Simulation summary

formula; space group; system; method; remark; result
AlAgSTe; #24; -; r2SCAN; -; "lattice parameter along the a axis 5.896 Å; unit-cell parameter b 6.283 Å; cell length c 11.06 Å"
Li2UN2; P-3m1; P substituting for N, 1 in 18; PBEsol; -; "lattice parameter along the a axis 3.473 Å; cell length c 5.570 Å; doped-site bond distance d_avg, averaged over the 7 nearest neighbours 2.421 Å; per-atom volume change ΔV/V_0 3.047 %"
intermetallic Nb5Mo3; #123; neutral Nb vacancy (site 2 of 3), 32-site supercell, μ_Nb at the Nb-rich limit; SevenNet-0 (machine-learned potential); -; E_form 2.83 eV
lanthanum tungsten oxide (La2W2O9); #2; substitutional K impurity at the W site (5-fold site), 1 out of 4; r2SCAN; doubtful; substitutional energy 12.81 eV